| Crystal | Symmetry | Method | Remark | ΔE vs. I-42m order [meV per atom] |
|---|---|---|---|---|
| In4AsSb3 | Amm2 | PET-OMat-S (machine-learned potential) | - | 6.624 |
| BeZnPb$_2$As$_4$ | P1 | DFT (PBEsol) | - | 13.17 |
| MgAgZn$_2$Se$_4$ | C2 | r2SCAN+SOC | doubtful: it includes the strain energy of another functional's geometry | -1.415 |
| YLu3Cu4C4 | Pmm2 | GAM | doubtful: it includes the strain energy of another functional's geometry | 0.065 |
| AgCd$_2$AlS$_4$ | Aem2 | HSEsol | doubtful: it includes the strain energy of another functional's geometry | 40.27 |
| MgGa2SiAs4 | Aem2 | hybrid DFT (HSE06) | - | 25.69 |
| Hg$_3$ZnTe$_4$ | Pmm2 | hybrid DFT (HSE06) | doubtful: it includes the strain energy of another functional's geometry | 2.355 |
| MgBeZn$_2$Se$_4$ | C2 | DFT (r2SCAN) | - | 7.911 |
| Li$_2$HgBr$_4$ | I-4 | HISS | doubtful: it includes the strain energy of another functional's geometry | 0.638 |
| NaZn$_2$AlSe$_4$ | Aem2 | DFT (LDA) | doubtful: it includes the strain energy of another functional's geometry | 16.33 |
| AgHg$_2$InSe$_4$ | C2 | DFT (PBEsol) | - | 1.692 |
| Mg$_2$SnSiN$_4$ | I-4 | hybrid DFT (HSE06) | - | -26.65 |
| Ag$_3$AlS$_4$ | Pmm2 | hybrid DFT (HSE06) | doubtful: it includes the strain energy of another functional's geometry | 10.22 |
| Cu$_2$TlAlSe$_4$ | Ama2 | DFT (LDA) | doubtful: it includes the strain energy of another functional's geometry | 33.42 |
| Cu2GaAlS4 | Ama2 | WC | doubtful: it includes the strain energy of another functional's geometry | 42.46 |
| AgFe2GaTe4 | C2 | DFT (r2SCAN) | doubtful: it includes the strain energy of another functional's geometry | -12.23 |